With DFT (r2SCAN), we obtain for ordered W4.75Mo0.25Si (space group P4/mmm) (along: 0 0 1) a theoretical tensile strength of 34.5 GPa and a tensile strain at maximum stress of 16 %.